First-principles data

Task: estimate the HSE06 ΔSCF on r2SCAN geometries result for an O atom (neighbours In at 2.05 Å (which has 5 O), In at 2.09 Å (6 O), In at 2.16 Å (6 O); 2.6 Å from the defect) at interstitial H (charge -1; as H on metal; nearest metals In at 1.7 Å, Ga at 2.4 Å, In at 2.6 Å, In at 3.1 Å and In at 3.2 Å) in amorphous InGaZnO4 (remark: not checked against measurements; a learned potential made the glass; usually not the lowest form at this charge; without the cell's charged background, about 0.2 eV higher per unit of positive charge).
Answer: O 1s core-level shift (CLS) from the mean O binding energy in the pristine film -0.56 eV

Task: estimate the HSE06 ΔSCF on r2SCAN+rVV10 geometries result for an N atom (in Cl2H2HfN; bonded to 2 H and Hf; accepting an H bond from N) of the adsorbed product of the step N-HfCl3* + NH3 → N-HfCl2(NH2)* + HCl (earlier: HfCl4 binds at N-H and loses Cl as HCl) on β-Si<sub>3</sub>N<sub>4</sub>(0001) surface with 6.0 NH<sub>2</sub> and 6.0 NH groups per nm² (adsorption density 0.67 nm⁻²) (remark: its lab check passed, but had no case like this; the product may have lower forms).
Answer: N 1s core-electron binding energy (CEBE) from the adsorbate-free substrate's vacuum level on a scale anchored to one measured line 401.16 eV and N 1s core-level shift with respect to the substrate line 0.72 eV

Task: estimate the ωB97M-V//ωB97X-D3(BJ) result for gas-phase C<sub>2</sub>H<sub>4</sub> elimination from TaF<sub>5</sub>(C<sub>2</sub>H<sub>4</sub>)⁻ yielding TaF<sub>5</sub>⁻ (remark: not checked against measurements).
Answer: ΔE<sub>diss</sub>(0 K) 0.96 eV

Task: estimate the DFT (PBEsol) result for a 6-atom copper nucleus on the clean RuAl(110) surface (lowest-energy flat-lying configuration).
Answer: shortest Cu-Cu bond length in the cluster 2.45 angstrom, shortest distance to a surface Ru atom 2.39 angstrom, cluster net charge from Bader analysis -1.04 e, Hirshfeld net spin population N↑ − N↓ of the cluster 0.0 μB and binding energy of the cluster to the surface, relative to the free cluster in the same frozen geometry (positive if bound) 11.91 eV

Task: estimate the r2SCAN + spin-orbit coupling result for B20 PdAl (remark: not checked against measurements).
Answer: electron-phonon mass enhancement parameter λ 0.208, transport electron-phonon coupling constant λ<sub>tr</sub> 0.211 and Allen-Dynes logarithmic average phonon frequency 20.9 meV

Q: What does DFT (PBEsol) give for anatase TiO2 with 1 Sn for Ti in 8 formula units ((001) film at 0% biaxial strain, space group P-42m, the ideal anatase cell's axes a ≤ b, single domain at 0 K and fixed strain) (remark: the same calculation in r2SCAN+rVV10 missed its lab check)?
A: The out-of-plane dielectric constant between fields of ±1 MV/cm is 24.8, the induced out-of-plane polarisation at a field of 1 MV/cm is 2.10 μC/cm2 and the ESD (1 MV/cm, field normal to film) is 1.05 J/cm³.

Q: What does PBEsol ΔSCF on r2SCAN+rVV10 geometries give for a Zr atom (bonded to 4 Cl, and to 2 O of the surface) of intact adsorbed ZrCl4 on hydroxylated α-cristobalite SiO<sub>2</sub>(101) (single silanols, 4.9 OH/nm²) (adsorption density 0.61 nm⁻²) (remark: not checked against measurements; less sure for a transition metal in a compound)?
A: The Zr 3d5/2 chemical shift referenced to the zirconium atom bonded to 4 Cl in the free ZrCl<sub>4</sub> molecule is -1.26 eV.

Q: What does r2SCAN meta-GGA give for Nb at the Mo(110)/N-terminated wurtzite AlN(000-1) coincidence interface (one solute per 0.84 nm² of interface, lattice-matched at 6:5 surface cells with a 19.5° twist, mismatch strain of 1.4% and -0.6% taken up by AlN) (remark: not checked against measurements; an idealized interface, with no sites tried inside the AlN; includes a transfer of charge that parted faces wouldn't have)?
A: The surface segregation energy E<sub>seg</sub>^surf relative to substitution in bulk Mo, solute on the AlN fracture surface (negative if bound) is -3.51 eV.

Task: estimate the RPBE ΔSCF on r2SCAN+rVV10 geometries result for a Cl atom (bonded to 3 Ir of the surface) of reacted SiCl2 (split into ClSi (on Ir) and Cl (on Ir)) on pristine Ir(111) (adsorption density 0.98 nm⁻²) (remark: not checked against measurements; other products may be lower).
Answer: Cl 2p3/2 core-electron binding energy shift (ΔCEBE) relative to Cl bound to Si in an isolated SiCl<sub>2</sub> molecule once the adsorbate-free substrate's work function is added -1.90 eV

Q: What does scalar-relativistic r2SCAN give for the Be–Mo pair (neutral atoms, isolated) (lowest electronic state found, interaction energy divided by the bare nuclear Coulomb repulsion) (remark: not checked against measurements)?
A: The V(r)/[Z₁Z₂e²/(4πε₀r)] at a separation of 0.1 Å is 0.472, the V(r)/[Z₁Z₂e²/(4πε₀r)] at a separation of 0.125 Å is 0.406, the V(r)/[Z₁Z₂e²/(4πε₀r)] at a separation of 0.15 Å is 0.352, the V(r)/[Z₁Z₂e²/(4πε₀r)] at a separation of 0.2 Å is 0.274, the V(r)/[Z₁Z₂e²/(4πε₀r)] at a separation of 0.25 Å is 0.223 and the V(r)/[Z₁Z₂e²/(4πε₀r)] at a separation of 0.3 Å is 0.182.

Task: estimate the ωB97M-V//ωB97X-D3(BJ) result for gaseous Al(CF3)3 (name: tris(trifluoromethyl)aluminium) (remark: not checked against measurements).
Answer: ionization energy (adiabatic, cation in loosely held pieces) 7.99 eV, vertical first electron affinity 1.29 eV, AEA 2.23 eV and VDE of the anion 3.24 eV

Q: What does RPBE//r2SCAN+rVV10 give for the reaction In(CH3)2* + F* + CH4(g) → In(CH3)3* + HF(g) at a top In atom (originally bonded to 3 O and 3 F) on fluorinated bixbyite In2O3(111), with 3.4 F per nm² (1.78 nm² cell) (remark: not checked against measurements; a state may be metastable)?
A: The reaction energy ΔE for taking up the ligand is 2.14 eV.

Q: What does PBE0-D3(BJ)//ωB97X-D3(BJ) give for electron-impact ion-pair formation from gas-phase InBr<sub>3</sub>(C<sub>2</sub>H<sub>4</sub>) giving InBr<sub>2</sub>(C<sub>2</sub>H<sub>4</sub>)⁺ and Br⁻ (remark: not checked against measurements)?
A: The thermochemical threshold at 0 K is 7.07 eV.

Q: What does transition-state theory on r2SCAN-D4//PBE0-D3(BJ) give for the gas-phase reaction Sc(OiPr)3 + H2O → Sc(OH)(OiPr)2 + iPrOH (remark: not checked against measurements; the saddle lies below the separated products; the reactants first form a complex; the barrier from the reactants' complex may be much higher)?
A: The log10(k<sub>obs</sub>/s⁻¹) under pseudo-first-order conditions, 100 Pa co-reactant, 400 °C is 6.7.

Q: What does DFT (PBEsol) give for the band of the Si-O stretch of OH bonded to Si (2 modes per cell) at the reacting site before the step O-H* + Hf(NEtMe)4 → O-Hf(NEtMe)3* + HNEtMe on Si(100)-2×1 saturated with one OH and one H per dimer (OH groups aligned on one side of the row) (slab model with a cell area of 1.2 nm²) (remark: not checked against measurements; rough, from few k-points)?
A: The sum of the two in-plane components of the infrared intensity per cell is 170 km/mol.

Task: estimate the r2SCAN on r2SCAN+rVV10 geometries result for an N atom (bonded to N) of intact adsorbed N2O on monoclinic HfO<sub>2</sub>(-111) hydroxylated to 2.3 bridged and 2.3 terminal OH groups/nm² (adsorption density 0.76 nm⁻²) (remark: less sure, as electrons probably drifted into a level that the hole pulls down).
Answer: Bader charge of N with the core hole (hole charge included) -0.15 e and adsorbate's uptake of Bader electrons in response to core ionisation (overstates the charge transfer) 0.31

Q: What does B2GP-PLYP-D3(BJ)//ωB97X-D3(BJ) give for the gas-phase dissociation TiOCl → TiO + Cl (remark: not checked against measurements)?
A: The dissociation energy at 0 K is 4.58 eV.

Q: What does PBEsol + Boltzmann transport with a constant mean free path give for titanium tin carbide MAX phase (r2SCAN-optimized geometry) (remark: not checked against measurements)?
A: The [ρ(B) − ρ(0)]/ρ(0) (orbital, B ⊥ J, mean of three axes, Bλ = 100 T nm) is 0.54 %, the [ρ(B) − ρ(0)]/ρ(0) (orbital, B ⊥ J, mean of three axes, Bλ = 1000 T nm) is 22 %, the longitudinal orbital MR ratio [ρ(B) − ρ(0)]/ρ(0) at Bℓ = 100 T nm, three-axis mean is 0.25 % and the longitudinal orbital MR ratio [ρ(B) − ρ(0)]/ρ(0) at Bℓ = 1000 T nm, three-axis mean is 6.5 %.

Q: What does DFT-LDA give for Mo-doped polar orthorhombic (Pca2_1) ZrO<sub>2</sub> with Mo on 6.25% of the cation sites and compensating vacancies on 3.12% of the cation sites (fully relaxed, one Zr<sub>29</sub>Mo<sub>2</sub>O<sub>64</sub> special quasirandom structure (SQS), single-domain, x_1 along the long axis and x_3 along P, with P referenced to fluorite) (remark: not checked against measurements)?
A: The e<sub>33</sub> is -1.70 C/m², the e<sub>31</sub> is -1.57 C/m², the e<sub>32</sub> is -1.57 C/m², the e<sub>15</sub> is -0.22 C/m² and the e<sub>24</sub> is 0.68 C/m².

Q: What does r2SCAN+rVV10 give for tetragonal (P42/nmc) ZrO2 with Ge on 6.25% of the cation sites (clamped to the polar phase's (001) plane at +1% biaxial strain, in its own lowest orientation, one quasi-random Zr30Ge2O64 cell) (remark: this method missed its lab check; the tetragonal cell is distorted, and is tetragonal only on average)?
A: The energy above the polar Pca2_1 film is -10.9 meV per formula unit.

Task: estimate the r2SCAN+rVV10 result for butyltrihydroxysilane adsorbed on bare TiN(100) (1.16 nm² cell).
Answer: shortest distance from the molecule's Si to the surface's N 1.77 angstrom, shortest distance from the molecule's O to the surface's Ti 2.15 angstrom, max. Δd/d<sub>0</sub> of the molecule's Si-O bonds on adsorption 12 % and net QTAIM (Bader) charge of the adsorbed species 0.00 e

Task: estimate the PBEsol on r2SCAN geometries result for an extra Ba atom in organosilicate glass (SiCOH) with one methyl group to each Si (charge +2, mean over cells) (remark: not checked against measurements; the glass is a bond-switching model; a saddle is unconfirmed).
Answer: barrier to diffuse 10 Å from its lowest-energy site 1.34 eV

Task: estimate the ωB97X-D3(BJ) result for the gas-phase reaction Ru(C2H5)Cp(CO) + Si(CH3)(OSiH3)3 → Ru(Si(OSiH3)3)(C2H5)(CH3)Cp(CO) (second reactant: a molecular model of a methyl; surface modeled: a low-k organosilicate).
Answer: ΔS of reaction at 1 bar and 298 K -214.0 J/(mol K) and ΔZPE_rxn 13.3 kJ mol⁻¹

Q: What does rev-vdW-DF2 on r2SCAN+rVV10 geometries give for the reaction Ti-O + H2O → Ti-OH + H-O of one molecule with one Ti-O bond in a-SrTiO<sub>3</sub> (for the bond that gave the lowest TS in the search) (remark: barely checked against measurements; a learned potential made the glass; probably about 0.2 eV too low, to judge by coupled cluster on molecules; the search is unsure in glasses with a metal; the molecule may have easier ways to react; the attacked bond doesn't fully break; a higher saddle may lie on the way; includes the molecule's move from another atom, where it may react more easily)?
A: The activation energy E<sub>a</sub> from the lowest-energy pre-reaction state at the bond is 0.34 eV.